[BEEF-vdW on rescaled rev-vdW-DF2 geometries] subsurface interstitial Si under the Ta(110) surface, 1.6 Si atoms/nm², most stable site 2.15 to 4.3 Å deep (remark: the same calculation in rev-vdW-DF2 missed its lab check on pure metals; metastable, as a structure with a displaced host atom lies over 1 eV lower): absorption energy (Si taken from solid Si, negative if exothermic) = 2.41 eV, energy relative to adsorbed Si = 3.06 eV
[RPBE ΔSCF on r2SCAN+rVV10 geometries] bare RuAl (110) substrate, C atom (bonded to 2 Ru and 2 Al of the surface) of reacted CF (split into C (on Al and Ru) and F (on Al and Ru)), areal coverage of 1.00 per square nanometer (remark: its lab check passed, but had no case like this; other products may be lower): C 1s BE (vs. EF, one-point calibration to experiment) = 283.34 eV
[r2SCAN-D4//ωB97X-D3(BJ)] the gas-phase dissociative electron attachment e⁻ + RuH(CO) → Ru(CO) + H⁻ (remark: not checked against measurements): minimum energy thermochemically required for the reaction at 0 K = 2.16 eV
[DFT-LDA] tetragonal (P42/nmc) Hf0.5Zr0.5O2 with Mg on 3.12% of the cation sites and compensating vacancies on 1.56% of the O sites, clamped to the polar phase's (111) plane at -1% biaxial strain, in its own lowest orientation, one quasi-random Zr16Hf15MgO63 cell (remark: not checked against measurements; the tetragonal cell is distorted, and is tetragonal only on average): orientationally averaged ε∞ = 5.29
[r2SCAN+rVV10] an antiparallel bilayer of PtSe2 on ZrS2 in AbC CbA stacking, sites lettered from the bottom, anions in capitals, strained to a common lattice (remark: not checked against measurements): energy measured from that of the AbC AcB stacking sequence = 77.47 meV per unit cell, vdW gap d_vdW (atomic plane to atomic plane) = 3.656 angstrom, ΔV (top vacuum − bottom vacuum) = 176.8 mV
[r2SCAN+rVV10] isolated slab with 6 metal-atom layers built from bulk P42/nmc HfO₂ in the (110) orientation, planes indexed in a 3.6 × 3.6 × 5.2 Å lattice, strained by -3% along both in-plane axes, bare surfaces (remark: not checked against measurements; it may have no barrier to the lower form; only metastable): ⟨dM–O⟩ for surface μ_2-O = 2.01 angstrom, mean Bader charge qB of μ_2-O at the surface = -1.26 e, ⟨dM–O⟩ for surface μ_4-O = 2.20 angstrom, mean Bader charge qB of μ_4-O at the surface = -1.32 e
[CCSD(T)//PBE0-D3(BJ)] gas-phase reaction Cu(hfac)(vtms) + H2O → Cu(OH)(vtms) + Hhfac, hfac: hexafluoroacetylacetonato, vtms: vinyltrimethylsilane (remark: not checked against measurements): heat of reaction at 298 K (ΔH, negative if exothermic) = 136.1 kJ mol⁻¹
[r2SCAN on r2SCAN+rVV10 geometries] p(2×2)-O/Ir(111) (0.25 ML, fcc hollow), Cl atom (bonded to Si, and to Ir of the surface) of intact adsorbed Si2Cl6, areal coverage of 0.98 per square nanometer (remark: at best metastable, as a reacted form is lower): Bader atomic charge q(Cl) in the electronic ground state = -0.68 e, Bader charge on core-ionised Cl, counting the hole's positive charge = -0.07 e, Bader electrons gained by the adsorbate upon core-hole creation (overestimates the charge transfer) = 0.38
[DD-r2SCAN] diamond cubic Si (Fd-3m), Ag on Si's site, in its lowest form at each charge (remark: the spin is unsure): relaxation volume ΔV_rel of the +1 charge state, Fermi energy at the valence band edge = 5.2 Å³, relaxation volume in charge state +1 with the Fermi level at the conduction band minimum = 2.5 Å³, slope of defect formation energy vs. (001) biaxial tensile strain, charge state +1, Fermi level at VBM = -41 meV/%, strain derivative of the defect formation energy for uniaxial stress along [110] (tensile strain positive), charge state +1, EF at the VBM, minimum over defect orientations = -49 meV/%, formation energy change per unit tensile strain under [110] uniaxial stress, highest value over orientations, q = +1, EF at the valence band maximum = 11 meV/%
[r2SCAN+rVV10 on r2SCAN geometries] interstitially incorporated Ru in amorphous Ga₂O₃, cell average, taking the minimum-energy configuration from each cell (remark: not checked against measurements; a learned potential made the glass; charge or spin leaves the guest in some cells; an electronic state is unsure): (3+/2+) CTL above the VBM = 1.88 eV
[r2SCAN meta-GGA] zinc telluride ZnTe (F-43m), substitutional As on the Te site at the (111) intrinsic stacking fault, defect charge of -1 (remark: not checked against measurements): dopant segregation energy at the site closest to the fault plane, taken from the side of the polar fault with the lower dopant energy, negative values meaning segregation is favored = 0.042 eV, dopant segregation energy at the most favorable site near the fault, taken from the side of the polar fault with the lower dopant energy, negative values meaning segregation is favored = 0.025 eV
[r2SCAN + transition-state theory] interstitial H in amorphous Ga-Zn oxide (Ga:Zn = 1:5), 150-atom sample no. 2 (remark: a learned potential made the glass; the activation energy is too high, to judge by measurements): log10 diffusion coefficient (cm²/s) of the defect with charge +1 at T = 100 °C = -17.3, log10 diffusion coefficient (cm²/s) of the defect with charge +1 at T = 200 °C = -13.9, log10 diffusion coefficient (cm²/s) of the defect with charge +1 at T = 300 °C = -11.8, log10 diffusion coefficient (cm²/s) of the defect with charge +1 at T = 400 °C = -10.3
[ωB97M-V//ωB97X-D3(BJ)] gas-phase dissociative ionization e⁻ + AcOEt → OEt + CH3CO⁺ + 2 e⁻, parent molecule: ethyl acetate (remark: a structure keeps a stray imaginary mode): minimum energy thermochemically required for the reaction at 0 K = 11.08 eV
[rev-vdW-DF2] reaction Ru(tmm)(CO)3* + O* → Ru(CH2C(CH)CH2)(CO)3* + OH* on Ru(0001) precovered with 5.0 O per nm², 1.59 nm² cell, tmm: trimethylenemethane (remark: this method missed its lab check on clean surfaces' barriers; the clean surface's cell may differ in width): change in apparent activation energy relative to the clean surface, both measured from the gas phase = 1.28 eV
[HSE06 (partly with r2SCAN force constants) + T-matrix and Boltzmann transport] α-Al₂O₃, H_O, defect charge -1, off-center H resembling an interstitial next to a vacancy, scattering by free carriers excluded, 1e20 defects per cm³, mean over crystal directions (remark: the same calculation in r2SCAN missed its lab check on dopants that give free carriers; the defect's scattering is probably a little low): reduction in lattice thermal conductivity at 300 K = 24 %, defect-induced thermal resistivity at 300 K = 8.3 m K/kW
[scalar-relativistic LDA] an isolated pair of neutral Cr and Bi atoms, lowest electronic state found, relative to the separate atoms (remark: not checked against measurements): interatomic potential at 0.3 Å = 10968.0 eV, interatomic potential at 0.35 Å = 7269.6 eV, interatomic potential at 0.4 Å = 4967.5 eV, interatomic potential at 0.45 Å = 3518.3 eV, interatomic potential at 0.5 Å = 2559.2 eV, interatomic potential at 0.6 Å = 1399.1 eV
[HSE06 hybrid DFT] Si₂N₂O (Cmc2₁), v_Si, μ_tot(q = -2) = 0 μB, μ_tot(q = -3) = 1 μB, q = -3 in a metastable atomic configuration (remark: a lower electronic state was found; the carrier changes its orbital on the way; one vibration describes it poorly; such barriers missed their lab check, and real ones can be far lower): Marcus barrier for electron capture in charge state -2 = 0.01 eV
[DFT (PBEsol)] W monomer on a monolayer of Ru strained pseudomorphically to Rh(111) (remark: not checked against measurements; the added element's arrangement is assumed): adatom migration barrier for hopping in the most favourable direction = 0.554 eV
[CCSD(T)//ωB97X-D3(BJ)] appearance of Sc⁺ from gas-phase ScF under electron impact (co-products: F + 2 e⁻) (remark: not checked against measurements): minimum energy thermochemically required for the reaction at 0 K = 12.83 eV
[r2SCAN+rVV10//rev-vdW-DF2] scission of surface-bound CH₃N(CH)NH₂ into surface-bound CH₃NCH and NH₂ on Ni(111) (remark: not checked against measurements): energy of reaction with all species adsorbed separately = -1.59 eV
[vdW-DF2] HfI₄ adsorbate on the clean (110) surface of molybdenum, molecularly adsorbed at 0.89 per nm² (remark: the same calculation in r2SCAN+rVV10 missed its lab check; partly dissociated, with a bond stretched by over 18%): adsorption energy, negative when adsorption is favourable = -3.03 eV
[LAK on r2SCAN geometries] InGaZnO4 (R3m) with H on 6.25% of the O sites (3.1×10²¹ cm⁻³), crystal with Ga and Zn in separate layers, periodic array of neutral dopants, site beside 1 Ga and 3 Zn, at the undoped r2SCAN lattice, no spin-orbit coupling (remark: the same calculation in HSE06 missed its lab check; the Fermi level is uncertain): Fermi level position above the VBM = 4.046 eV, blue shift of the absorption edge = 2.073 eV
[r2SCAN-D4//ωB97X-D3(BJ)] gas-phase dissociative ionization e⁻ + AlMe2(OtBu) → AlMe(OtBu) + CH3⁺ + 2 e⁻ (remark: not checked against measurements): minimum energy thermochemically required for the reaction at 0 K = 13.38 eV
[r2SCAN+rVV10 with PBEsol's Born charges and ε∞] perovskite SrTiO3 with 1 Hf for Ti in 4 formula units, (001) film at +3% biaxial strain, space group P2, pseudocubic axes a ≤ b, single domain at 0 K and fixed strain (remark: this method missed its lab check; a very soft mode makes the permittivity uncertain normal to the film; for one orientation of the dopants; the cell is polar, so this may be a frozen ferroelectric's response; omits the quantum motion that keeps real SrTiO3 non-polar): mean zero-frequency dielectric permittivity ε(0) = 88.5, total (electronic + ionic) out-of-plane dielectric constant = 164, total (electronic + ionic) dielectric constant along a = 50.6, static dielectric constant along b = 50.6, static relative permittivity along the c axis = 164
[rev-vdW-DF2//r2SCAN+rVV10] α-cristobalite SiO₂(101) surface with a single-silanol density of 4.9 nm⁻², reaction O-AlMe2* + NH3 → O-AlMe(NH2)* + CH4 (co-reactant's ligand exchange; following O-H* + AlMe3 → O-AlMe2* + CH4; the grafted Al is bonded to one O and one OH of the surface), 1.63 nm² supercell (remark: not checked against measurements): energy of adsorption before reaction, with negative values for bound states = -0.97 eV, best-site reaction energy including product desorption, from separated reactants to separated products (best of the sites found) = -1.23 eV, energy change from separated reactants to products still adsorbed on the surface = -0.59 eV
[LAK on r2SCAN geometries] InGaZnO₄ in a low-density amorphous state at 5.24 g/cm³, O atom (bonded to 2 Ga and 1 Zn; 2.72 Å from the defect) at interstitial H (charge +1; as a hydroxyl; nearest metals In at 2.6 Å, In at 2.7 Å, Ga at 3.0 Å, Ga at 3.1 Å and Zn at 3.1 Å) (remark: such values missed their lab check; a learned potential made the glass): ¹⁷O quadrupole coupling C_Q (eQV_zz/h) = 4.32 MHz
[ωB97M-V//r2SCAN+rVV10] amorphous Si₃N₄ with 4.3×10¹⁴ cm⁻² NH₂ and 4.3×10¹⁴ cm⁻² NH, reaction Ru(tmm)(CO)3 → Ru(tmm)(CO)2* + CO (Ru(tmm)(CO)3 = tricarbonyl(trimethylenemethane)ruthenium) at a full inhibitor layer of butanal (bound by butanal → C4H8O*; 0.9 per nm²), surface cell area 1.16 nm² (remark: not checked against measurements; its edge-sharing tetrahedra may be unusually reactive; one patch of a glass that a learned potential made; the slab has a lower form): adsorbed-product state energy with respect to the isolated reactants = -0.31 eV, ΔE_rxn (separated reactants → separated products) = 0.08 eV
[HSE06 hybrid DFT] zinc-blende Si₀.₅Ge₀.₅ (F-43m), Nb_Si, chemically ordered alloy, total spin moment of 1 μ_B in the 0 charge state and 2 μ_B in the -1 charge state (remark: such barriers missed their lab check, and real ones can be far lower): activation barrier for capture of a hole at charge -1, Marcus model = 1.37 eV
[rev-vdW-DF2] Ni-terminated δ-Ni₂Si(100) (axes b < a < c) with adsorbed cyclo[CCHCHCHCH] (remark: this method missed its lab check): ΔEf [CH₄(g)/H₂(g) reference] = 5.41 eV
[binary-encounter-Bethe (BEB) theory on Hartree-Fock orbitals with an ωB97M-V threshold] gaseous BCl2(Me-amd), name: dichloro(N,N'-dimethylacetamidinato)borane (remark: not checked against measurements): rate coefficient for ionization by electron impact (Maxwell–Boltzmann distribution, k_BT_e = 2 eV) = 4.9e-16 m³/s, rate coefficient for ionization by electron impact (Maxwell–Boltzmann distribution, k_BT_e = 3 eV) = 3.9e-15 m³/s, rate coefficient for ionization by electron impact (Maxwell–Boltzmann distribution, k_BT_e = 5 eV) = 2.6e-14 m³/s, rate coefficient for ionization by electron impact (Maxwell–Boltzmann distribution, k_BT_e = 10 eV) = 1.4e-13 m³/s
[r2SCAN+rVV10] Ti(NMe2)4 adsorbed on hydroxylated monoclinic ZrO2(-111), with 4.5 bridging OH per nm², molecularly adsorbed at 0.75 per nm² (remark: a bond of the surface opens): sum of the net atomic Bader charges over the adsorbate = 0.13 e, ΔE_vac on adsorption = -0.42 eV
[RPBE//rev-vdW-DF2] CH₃CHC* dissociation to CH₂CHC* + H* on Si-terminated IrSi(011) (cell axes ordered b < a < c) (remark: not checked against measurements): energy of reaction with all species adsorbed separately = 0.13 eV